Q: What does r2SCAN-D4//ωB97X-D3(BJ) give for the gas-phase dissociative ionization e⁻ + LaH(iPr)2 → La(iPr)2 + H⁺ + 2 e⁻ (remark: not checked against measurements)?
A: The thermochemical threshold at 0 K is 16.48 eV.

Task: estimate the B2GP-PLYP-D3(BJ)//ωB97X-D3(BJ) result for the gas-phase dissociative ionization e⁻ + Co(EtCp)F → Co(EtCp) + F⁺ + 2 e⁻ (remark: not checked against measurements).
Answer: thermochemical threshold at 0 K 22.45 eV

Task: estimate the ωB97M-V//ωB97X-D3(BJ) result for the gas-phase dissociative ionization e⁻ + Hf(OMe)4(NMe3) → Hf(OMe)4⁺ + NMe3 + 2 e⁻ (remark: not checked against measurements).
Answer: thermochemical threshold at 0 K 9.93 eV

Q: What does B2GP-PLYP-D3(BJ)//ωB97X-D3(BJ) give for the gas-phase dissociative electron attachment e⁻ + PH2(NiPr2) → PH(NiPr2) + H⁻ (remark: not checked against measurements)?
A: The thermochemical threshold at 0 K is 2.47 eV.

Q: What does B2GP-PLYP-D3(BJ)//ωB97X-D3(BJ) give for the gas-phase ion-pair formation e⁻ + YCl2(OtBu) → YCl(OtBu)⁺ + Cl⁻ + e⁻ (remark: not checked against measurements)?
A: The thermochemical threshold at 0 K is 7.60 eV.

Task: estimate the B2GP-PLYP-D3(BJ)//ωB97X-D3(BJ) result for the gas-phase dissociative ionization e⁻ + NbPhCl4 → NbPhCl3 + Cl⁺ + 2 e⁻ (remark: not checked against measurements).
Answer: thermochemical threshold at 0 K 16.12 eV

Task: estimate the B2GP-PLYP-D3(BJ)//ωB97X-D3(BJ) result for the gas-phase ion-pair formation e⁻ + AlCl(NMe2)2 → AlCl(NMe2)⁻ + NMe2⁺ (rearranged) + e⁻ (remark: not checked against measurements).
Answer: thermochemical threshold at 0 K 7.97 eV

Q: What does ωB97M-V//ωB97X-D3(BJ) give for the gas-phase dissociative ionization e⁻ + Sn(SMe)4 → Sn(SMe)3 + SMe⁺ (rearranged) + 2 e⁻ (remark: not checked against measurements)?
A: The thermochemical threshold at 0 K is 10.67 eV.

Q: What does CCSD(T)//ωB97X-D3(BJ) give for the gas-phase dissociative ionization e⁻ + SbMe2(OiPr) → SbMe(OiPr)⁺ + CH3 + 2 e⁻ (remark: not checked against measurements)?
A: The thermochemical threshold at 0 K is 9.52 eV.

Q: What does ωB97M-V//ωB97X-D3(BJ) give for the gas-phase dissociative electron attachment e⁻ + BMe2(CH2Ph) → BMe(CH2Ph)⁻ + CH3 (remark: not checked against measurements)?
A: The thermochemical threshold at 0 K is 4.19 eV.

Task: estimate the CCSD(T)//ωB97X-D3(BJ) result for the gas-phase dissociative ionization e⁻ + InF3(SMe2) → InF2(SMe2)⁺ + F + 2 e⁻ (remark: not checked against measurements).
Answer: thermochemical threshold at 0 K 12.04 eV

Q: What does PBE0-D3(BJ)//ωB97X-D3(BJ) give for the gas-phase ion-pair formation e⁻ + SbMe2(NEt2) → SbMe(NEt2)⁺ + CH3⁻ + e⁻ (remark: not checked against measurements)?
A: The thermochemical threshold at 0 K is 8.67 eV.

Q: What does r2SCAN-D4//ωB97X-D3(BJ) give for gas-phase e⁻ + MoCl5(C5H5N) → [MoCl4(C5H5N)]⁺ + Cl + 2 e⁻ (py: pyridine) (remark: not checked against measurements)?
A: The thermochemical threshold at 0 K is 9.88 eV.

Task: estimate the PBE0-D3(BJ)//ωB97X-D3(BJ) result for the gas-phase ion-pair formation e⁻ + Nb(tBu)F4 → NbF4⁻ + tBu⁺ + e⁻ (remark: not checked against measurements).
Answer: thermochemical threshold at 0 K 7.27 eV

Q: What does PBE0-D3(BJ)//ωB97X-D3(BJ) give for the gas-phase ion-pair formation e⁻ + CoEt(CO)4 → CoEt(CO)3⁻ (rearranged) + CO⁺ + e⁻ (remark: not checked against measurements; the double hybrid and the other functionals disagree)?
A: The thermochemical threshold at 0 K is 13.63 eV.

Task: estimate the B2GP-PLYP-D3(BJ)//ωB97X-D3(BJ) result for the gas-phase ion-pair formation e⁻ + Mo(vtms)(CO)5 → Mo(CO)5⁻ + SiMe3(vinyl)⁺ + e⁻ (vtms: vinyltrimethylsilane) (remark: not checked against measurements).
Answer: thermochemical threshold at 0 K 8.58 eV